[ωB97M-V//ωB97X-D3(BJ)] gaseous IrCl3Br, name: bromotrichloroiridium (remark: a ground state's spin is unsure): contribution of iridium 5d atomic orbitals to the molecular orbital that loses an electron on vertical ionization = 46 %, contribution of chlorine 3p atomic orbitals to the molecular orbital that loses an electron on vertical ionization = 28 %, contribution of bromine 4p atomic orbitals to the molecular orbital that loses an electron on vertical ionization = 20 %, contribution of iridium 6s atomic orbitals to the molecular orbital that loses an electron on vertical ionization = 6 %, √⟨r²⟩ of the orbital emptied upon vertical ionization = 1.9 angstrom
[HSE06 on r2SCAN+rVV10 geometries] wurtzite GaN, 180° DW, (10-10) wall plane, V_N at the wall, inversion boundary IDB* with zigzag structure, defect with q = +1, periodic wall area 99 Å² per defect, wall moved without bending (remark: not checked against measurements; uncorrected for its images' field, which can attract the wall): energy barrier for the DW to step through the point defect, easy direction of motion = 2.950 eV, domain-wall step barrier through the defect, harder direction = 3.175 eV, ΔE_barrier for the DW to pass the defect, overall, easier direction = 3.671 eV, Ea for domain-wall motion past the defect (overall, hard direction) = 3.686 eV
[r2SCAN+rVV10] a 4-layer stack of WS2 in AbA BcB CbC BaB stacking, sites lettered from the bottom, anions in capitals: lattice parameter fixed to that of the isolated monolayer = 3.173 angstrom
[r2SCAN+rVV10 with HSE06 band edges] tellurium-I, Ru at an interstitial site (Ru_{i}) (remark: an unsure finite-size correction; a lower state may be missing; a charge may not be stable; this method missed its lab check on levels): ZPL for capture of a valence-band hole (initial charge state 0) = 0.38 eV, relaxation energy E_rel (hole capture, initial charge 0) = 0.06 eV, PL FWHM (300 K, hole capture, initial charge 0) = 0.13 eV
[r2SCAN] Mg-substituted Si site in an a-SiO2 stack with Mo(110) electrodes on both sides and 1.8 more O per square nanometre, amorphous SiO2 region, 3.2 Å away from the last atomic plane of the electrode at interface 1, bonded to 4×O, 8.9×10¹³ cm⁻² (remark: one site in one model; includes another atom's leaving its site): number of electrons transferred from the defect to the electrode (Bader) = -1.20, nearest-neighbor distance of the Mg atom, to O = 1.84 angstrom, Bader charge of the Mg atom = 1.76 e
[r2SCAN] amorphous InGaZnO4 of low density (5.24 g/cm³), In atom (bonded to 5 O; 3.38 Å from the defect) at interstitial H (charge +1; as a hydroxyl; nearest metals Zn at 2.5 Å, Zn at 2.5 Å, In at 2.8 Å, In at 2.8 Å and Ga at 2.9 Å) (remark: not checked against measurements; a learned potential made the glass; includes a lasting rearrangement of the glass; without the cell's charged background, about 0.2 eV higher per unit of positive charge; with the core hole its sign may differ): initial-state In 1s core-level binding energy shift relative to the In average in the defect-free film = 0.05 eV, defect-induced initial-state shift in the In 1s binding energy of the same atom = -0.28 eV
[transition-state theory on rev-vdW-DF2//r2SCAN+rVV10] clean W(110), reaction [C4H12NSi]* + Hf(NMe2)4 → NMe2* + [C4H12NSi]Hf(NMe2)3* (Hf(NMe2)4 = tetrakis(dimethylamido)hafnium) at a full inhibitor layer of bis(dimethylamino)dimethylsilane (bound by SiMe2(NMe2)2 → SiC4H12N* + C2H6N*; 1.3 per nm²), 1.48 nm² supercell, gas pressure 10 Pa (remark: not checked against measurements; from a constrained structure, not a true saddle; the final products' energy is unknown; with estimated vibrations): log10(r_net / s⁻¹) per site at 150 °C, competing reactions neglected = -36.2, log10(r_net / s⁻¹) per site at 250 °C, competing reactions neglected = -30.6, log10(r_net / s⁻¹) per site at 350 °C, competing reactions neglected = -26.7
[r2SCAN on r2SCAN+rVV10 geometries] dried non-crystalline SiO2 with strained, surface-exposed Si and free OH at an areal density of 1.4 nm⁻², F atom (in F5W; bonded to W; one of 5 alike) of reacted WF6 (split into F5W (on O) and F (on Si)), 0.69 nm⁻² coverage (remark: one small patch, and a learned potential made the glass; the surface is metastable, as it has a lower form; other products may be lower; less sure, as electrons probably drifted into a level that the hole pulls down): Bader charge of F with the core hole (hole charge included) = 0.07 e, Bader electrons gained by the adsorbate upon core-hole creation (overestimates the charge transfer) = 0.20
[r2SCAN molecular dynamics] Si(111) with one Si-H bond per outermost atom, of which 7.8 per nm² are converted to Si-F, recoil ejection of F from the surface, F knocked outward at 0° to the surface normal, no atom higher, 1 F-Si bond to the substrate, 1.15 nm² supercell at 0 K (remark: not checked against measurements): est. post-escape outward K.E. of F (recoil energy 6.778 eV) = 0.15 eV, est. post-escape outward K.E. of F (recoil energy 8.312 eV) = 1.99 eV
[LAK] La3AlC (space group No. 221), r²SCAN geometry: vF (Fermi-surface average) = 2.93 ×10⁵ m/s
[ωB97M-V/SMD//B3LYP-D4 with 12 explicit outer waters] aqueous [Bi(C3H4N2)(OH)(H2O)5]²⁺, pentagonal bipyramidal, singlet, ligand bound by 1 ring N, protonated at ring N; ligand, in any protonation state: imidazole: total IAO charge of the explicit outer hydration shell = 0.34 e
[transition-state theory on HSE06-D3(BJ)//r2SCAN+rVV10] (0001) surface of β-Si3N4 with 6.0 NH2 nm⁻² and 6.0 NH nm⁻², etch step (*N)2(*NH)Si(NH2) + HF(g) + NH3(g) → (*N)(*NH)SiF(NH2) + *NH + NH3(g) (HF breaking the Si-N back bond (to *N), with NH3 as the proton's relay), 1.50 nm² slab cell (remark: r2SCAN+rVV10 missed its lab check on barriers): log10 of the surface reaction rate constant in s⁻¹ at 25 °C, from the adsorbed state = -19.8, log10 of the surface reaction rate constant in s⁻¹ at 250 °C, from the adsorbed state = -6.1, log10 of the surface reaction rate constant in s⁻¹ at 600 °C, from the adsorbed state = 1.3
[CCSD(T)//ωB97X-D3(BJ)] the gas-phase dissociative ionization e⁻ + B(O)H → BH + O⁺ + 2 e⁻ (remark: not checked against measurements): thermochemical threshold at 0 K = 22.94 eV
[r2SCAN] platinum dialuminide (PtAl2) (space group No. 225), H bound to the Al vacancy (remark: not checked against measurements): log₁₀ cv for 50% H trapping at 100 °C (cv in vacancies per host atom) = -8.9, log₁₀ cv for 50% H trapping at 400 °C (cv in vacancies per host atom) = -5.1, log₁₀ cv for 50% H trapping at 800 °C (cv in vacancies per host atom) = -3.4
[HSE06] monoclinic gallium oxide, Ga-site vacancy (V_{Ga}), charge +2, spin 3/2, on the Ga site with 4 O at a mean 1.84 Å, about C1 symmetry, nucleus: O with 2 Ga at 1.98 to 2.00 Å, with the most spin (remark: a lower, rearranged state exists; the state is in doubt; the ground state is unsure): ¹⁷O HFC principal value Aii (lowest in magnitude) = 30.2 MHz, ¹⁷O principal hyperfine coupling constant (middle by magnitude) = 30.9 MHz, largest-magnitude principal value of the ¹⁷O hyperfine tensor = -106 MHz, core-polarization contribution to the ¹⁷O isotropic hyperfine coupling constant = 39.0 MHz
[HSE06 on r2SCAN geometries] 1.5×10²¹ cm⁻³ Al-doped Si3Ge (P-4m2 host, Si-site dopant fraction 4.17%), ordered alloy, periodic array of neutral dopants, site beside 2 Si and 2 Ge, at the undoped r2SCAN lattice, site symmetry mm2, no spin-orbit coupling (remark: not checked against measurements; another form is close in energy, and other methods may prefer it): band velocity at EF normalised to the undoped value after correction for band folding by the dopant array = 1, spectral weight of the unfolded band at the Fermi surface = 80 %, fraction of the band's weight on aluminum at the Fermi surface = 5.4 %, fraction of the band on the replaced host atom prior to doping, at the Fermi surface = 2.8 %